[LDA] YNi2Zn4 in P42/mnm (remark: doubtful: it includes the strain energy of another functional's geometry): ΔEf = -0.35 eV/atom
[HSE06] InGa4P3As2 in Imm2: ΔEf = -0.45 eV/atom
[PET-OMat-S (machine-learned potential)] YRu2 in P63/mmc: ΔEf = -0.30 eV/atom
[MACE-MPA-0 (machine-learned potential)] Ni3AgSn2Sb in Cm: ΔEf = -0.11 eV/atom
[SevenNet-0 (machine-learned potential)] Ti5InBi2 in I4/mcm: ΔEf = -0.19 eV/atom
[rev-vdW-DF2] HfAuIn in Cmcm (remark: doubtful: it includes the strain energy of another functional's geometry): ΔEf = -0.36 eV/atom
[PBEsol] La3Ni4Ga2 in C2/m: ΔEf = -0.50 eV/atom
[r2SCAN+D3(BJ)-ATM] LaPdGe2Si in I4mm: ΔEf = -0.74 eV/atom
[r2SCAN] Rb2CdCl2Br2 in I4/mmm: ΔEf = -1.83 eV/atom
[LDA] SrMgGe3 in Cmcm (remark: doubtful: it includes the strain energy of another functional's geometry): ΔEf = -0.36 eV/atom
[HSE06+D3(BJ)] HfMo2S6 in P-31m (remark: doubtful: it includes the strain energy of another functional's geometry): ΔEf = -0.98 eV/atom
[LDA] In3Ga2As3Sb2 in Imm2 (remark: doubtful: it includes the strain energy of another functional's geometry): ΔEf = -0.15 eV/atom
[r2SCAN+D4+SOC] Cd4ZnS5 in R3m (remark: doubtful: it includes the strain energy of another functional's geometry): ΔEf = -0.87 eV/atom
[PET-OMat-S (machine-learned potential)] stannite-type Cu2HgGeTe4: ΔEf = -0.13 eV/atom
[LDA] Mg3Au2Zn in P4/mmm (remark: doubtful: it includes the strain energy of another functional's geometry): ΔEf = -0.44 eV/atom
[LDA] InGaP2 in Cm (remark: doubtful: it includes the strain energy of another functional's geometry): ΔEf = -0.29 eV/atom
[PET-OMat-S (machine-learned potential)] MgPb2SSe2 in Imm2: ΔEf = -0.75 eV/atom
[r2SCAN+D3(BJ)] NbMo4SSe9 in Cm: ΔEf = -0.83 eV/atom
[PBEsol] ZrPd5Zn4 in P4/mmm: ΔEf = -0.59 eV/atom
[rVV10] InGaSeTe in P63mc, sheet, 1 layer: ΔEf = -0.33 eV/atom
[HSE06] Ta2Mo3 in P4/mmm (remark: doubtful: it includes the strain energy of another functional's geometry): ΔEf = -0.19 eV/atom
[TM] HfSnSe2Te2 in C2/m (remark: doubtful: it includes the strain energy of another functional's geometry): ΔEf = -0.67 eV/atom
[PET-OMat-S (machine-learned potential)] CoPd2Pt2Ni4 in Imm2: ΔEf = -0.01 eV/atom
[SCAN] B4AlSb2PAs2 in Imm2 (remark: doubtful: it includes the strain energy of another functional's geometry): ΔEf = 0.10 eV/atom
[vdW-DF3-opt1] YAgS2 in P3m1 (remark: doubtful: it includes the strain energy of another functional's geometry): ΔEf = -1.47 eV/atom
[r2SCAN] elpasolite-type Cs2NaAlF6: ΔEf = -3.43 eV/atom
[PBEsol] ZnCd2Hg2Se2Te3 in Cm: ΔEf = -0.32 eV/atom
[SevenNet-0 (machine-learned potential)] Co5Cu2 in Immm: ΔEf = 0.10 eV/atom
[vdW-DF3-opt2] Ag4Zn in C2/m (remark: doubtful: it includes the strain energy of another functional's geometry): ΔEf = -0.02 eV/atom
[r2SCAN] Hg2Zn2STe3 in Cm: ΔEf = -0.39 eV/atom
[HSE06] Sc5PdGa4 in P4/mmm (remark: doubtful: it includes the strain energy of another functional's geometry): ΔEf = -0.73 eV/atom
[r2SCAN+D3(BJ)-ATM] TiPt2S5Se in P3m1: ΔEf = -0.83 eV/atom